DFT results

[transition-state theory on HSE06-D3(BJ)//r²SCAN+rVV10] H-covered Si(001)-(2×1) with rebonded SB step edges, apart from the reacting sites, reaction Ge2H6(g) → GeH3* + GeH3* (dissociative adsorption) at two neighbouring rebonded atoms at a step's foot (bare Ge and bare Ge), 4.73 nm² surface cell (remark: r2SCAN+rVV10 missed its lab check on barriers): common logarithm of the barrier-crossing frequency per free site, in s⁻¹, from the gas at 1 Torr and 400 °C = 2.3, common logarithm of the barrier-crossing frequency per free site, in s⁻¹, from the gas at 1 Torr and 600 °C = 2.2, common logarithm of the barrier-crossing frequency per free site, in s⁻¹, from the gas at 1 Torr and 800 °C = 2.1, common logarithm of the barrier-crossing frequency per free site, in s⁻¹, from the gas at 1 Torr and 1000 °C = 2.1, base-10 logarithm of the rate constant (s⁻¹) at 400 °C, with the adsorbed state as the initial state = 8.2, base-10 logarithm of the rate constant (s⁻¹) at 600 °C, with the adsorbed state as the initial state = 9.1
[transition-state theory on rev-vdW-DF2//r²SCAN+rVV10] Si(111), with one Br on each top Si atom, etch step (*Si)3SiBr + HBr(g) → (*Si)2SiBr2 + *SiH (HBr breaking the Si-Si back bond), 1.15 nm² cell (remark: r2SCAN+rVV10 missed its lab check on barriers; a lower path may exist): log10 of the gas-surface reaction rate per open site in s⁻¹ at 1 Torr and 25 °C, gas phase as the initial state = -59.5, log10 of the gas-surface reaction rate per open site in s⁻¹ at 1 Torr and 250 °C, gas phase as the initial state = -33.1, log10 of the gas-surface reaction rate per open site in s⁻¹ at 1 Torr and 600 °C, gas phase as the initial state = -19.0, base-10 logarithm of the forward rate constant in s⁻¹ at 25 °C, with the adsorbed state as the initial state = -52.8, base-10 logarithm of the forward rate constant in s⁻¹ at 250 °C, with the adsorbed state as the initial state = -25.5
[transition-state theory on r²SCAN+rVV10] non-crystalline SiO2 carrying 4.1 Si-CH3 moieties per nm², etch step (*O)3Si(CH3) + HCl(g) → (*O)3SiCl + CH4(g) (HCl replacing CH3), Si site with initial Si-O bond lengths of 1.62, 1.64 and 1.67 Å and Si-C of 1.85 Å, cleavage of the 1.85 Å bond, 1.45 nm² surface cell (remark: this method missed its lab check on barriers; may include the release of crowding strain; one patch of a glass that a learned potential made; one site of one small amorphous model): log10 of the elementary-step rate per free surface site in s⁻¹ from the gas at p = 1 Torr and T = 25 °C = -24.2, log10 of the elementary-step rate per free surface site in s⁻¹ from the gas at p = 1 Torr and T = 250 °C = -12.7, log10 of the elementary-step rate per free surface site in s⁻¹ from the gas at p = 1 Torr and T = 600 °C = -6.5, log10 of the forward rate constant (s⁻¹) at 25 °C, starting from the adsorbed reactant = -19.7, log10 of the forward rate constant (s⁻¹) at 250 °C, starting from the adsorbed reactant = -6.3, log10 of the forward rate constant (s⁻¹) at 600 °C, starting from the adsorbed reactant = 0.9
[transition-state theory on RPBE//r²SCAN+rVV10] otherwise H-terminated 4H-SiC(11-20), reaction H(g) + NH2* → NH* + H2(g) (abstraction by a radical) at a surface Si atom, H adsorbed on a neighbouring C atom, 1.07 nm² slab cell (remark: r2SCAN+rVV10 missed its lab check on barriers): common logarithm of the barrier-crossing frequency per free site, in s⁻¹, from the gas at 1 Torr and 1100 °C = 3.7, common logarithm of the barrier-crossing frequency per free site, in s⁻¹, from the gas at 1 Torr and 1350 °C = 3.9, common logarithm of the barrier-crossing frequency per free site, in s⁻¹, from the gas at 1 Torr and 1600 °C = 4.1